MgAgF₃ (space group R-3c) by r2SCAN+rVV10 → net magnetization 0.00 μ_B/atom
Ti3C2S (space group P63/mmc) by r2SCAN+rVV10 → net magnetization 0.00 μ_B/atom
BiMg₃Li₄ (space group Im-3m) by r2SCAN+rVV10 → net magnetization 0.00 μ_B/atom
Ga₂GeO₄F₂ (space group Pnma) by HSE06 hybrid DFT → net magnetization 0.00 μ_B/atom